## AlGaInSb3 (P3m1)
DFT-PBE results
cell volume per atom: 32.2 Å³ per atom

## ordered In0.75Ga0.25P0.75Sb0.25 (Pmm2)
DFT-PBE results
remark: doubtful: it includes the strain energy of another functional's geometry
E_form: -0.16 eV/atom

## Heusler compound CrRu2Si
DFT-PBE results
remark: not the ground state
E_form: -0.40 eV/atom

## ε-iron monosilicide (P213), +2.4% uniaxial strain along [001], other dimensions held
DFT-PBE results
lowest zone-centre optic mode frequency (negative when imaginary): 198.3 1/cm